DFT results

Within DFT-r2SCAN, an O atom (bonded to 3 Ga and 1 Zn; 2.81 Å from the defect) at an O vacancy holding one H (charge +1; as H on metal; the missing O was bonded to 2 Ga and 1 Zn; nearest metals Ga at 1.8 Å, Zn at 1.9 Å, Zn at 2.5 Å, Ga at 3.2 Å and Zn at 3.6 Å) in a-Ga-Zn-O (cation ratio Ga:Zn = 1:2) (remark: such values missed their lab check; a learned potential made the glass; includes a lasting rearrangement of the glass) is found to have a ¹⁷O QCC (C_Q) of 1.73 MHz and a quadrupolar asymmetry of 0.44.